Computed values

tetragonal perovskite lead titanium oxide, Cl(O) (2-fold site), 1/18 substitution by PBE => theoretical largest gap near EF 2.176 eV, theoretical ε(lowest unoccupied) − ε(highest occupied) 0.000 eV
bct elemental tin(110) (space group I4/mmm), 20.1 Å thick film by PBE => average nearest-neighbor distance 3.257 Å, film thickness measured between the outermost atomic centers 17.25 Å, shortest interatomic distance d_min 3.224 Å
AuNiPdSn(11-20) (space group P3m1), 6.0 Å thick film by PBEsol => average nearest-neighbor distance 2.505 Å, film thickness measured between the outermost atomic centers 4.477 Å, shortest interatomic distance d_min 2.443 Å
LaCo2Ge2 (space group I4/mmm), (101) surface, 11.4 Å film by MACE-MPA-0 (machine-learned potential) => specific surface energy 1.32 J/m^2
TiTaMo2Si8 (space group C222), neutral H(i), 24-site supercell, all Δμ = 0 relative to the elemental phases by revTPSS (remark: doubtful: it includes the strain energy of another functional's geometry) => E_f 1.25 eV
NiFe(11-20) (space group P-6m2), 4.9 Å thick film by PBEsol => specific surface energy 2.62 J/m^2
B20 NiSi (space group P213), (001) surface, 8.9 Å film by LDA (remark: doubtful: it includes the strain energy of another functional's geometry) => specific surface energy 1.16 J/m^2
chalcopyrite magnesium silicon arsenide, neutral Li(i), 32-site supercell, all Δμ = 0 relative to the elemental phases by PBEsol => E_f 0.25 eV
SiSn (space group P3m1) by PBE => E_f 0.21 eV per atom
CuAu2 (space group C2/c) by PBEsol => shortest interatomic distance d_min 2.685 Å
ordered GaP0.5As0.25Sb0.25(010) (space group Cm), 6.0 Å thick film by LDA (remark: doubtful: the gap is so narrow that the bands may be crossed or inverted) => theoretical E_gap 0.13 eV
h-TiAl2(010), 6.0 Å thick film by LDA => specific surface energy 1.95 J/m^2
ZrWC (space group P3m1), Hf(Zr), 1/9 substitution by LAK (remark: doubtful: it includes the strain energy of another functional's geometry) => substitution energy E_sub -0.25 eV
PdF4 (palladium(IV) fluoride) (space group I4_1md), (100) surface, 6.6 Å thick film by PBEsol => average nearest-neighbor distance 1.895 Å, film thickness measured between the outermost atomic centers 6.083 Å, shortest interatomic distance d_min 1.850 Å
ordered SnS0.5Se1.5 (space group Pm), freestanding sheet, 1 monolayer by HSE06 (remark: doubtful) => ionization potential 6.65 eV
CdPdO2 (space group Pmna), (110) surface, 3.5 Å film by PBE => ionization potential 5.47 eV